First-principles data

the step Al(CH3CH(CH2)CH3)I2* → AlI2* + CH3CH(CH2)CH3* on the Al/Sc-terminated Al3Sc(111) surface was studied in rev-vdW-DF2, where its stretched Al-C bond length in the TS geometry (bond breaking) equals 2.80 Å, its TS imaginary mode frequency with a frozen slab (absolute value) equals 119 cm⁻¹, its net QTAIM charge on the adsorbate in the transition state equals -1.27 e and its ZPE correction to the forward barrier equals -0.03 eV. the reaction Al(CH3)2Cl* → Al(CH3)Cl* + CH3* on Al-terminated θ-CuAl2(001) precovered with 15.7 Al per nm² (slab cell with a surface area of 1.46 nm²) was studied in rev-vdW-DF2, where its stretched Al-C bond length in the TS geometry (bond breaking) equals 2.68 Å, its TS imaginary mode frequency with a frozen slab (absolute value) equals 80 cm⁻¹, its net QTAIM charge on the adsorbate in the transition state equals -1.17 e and its ZPE correction to the forward barrier equals -0.02 eV.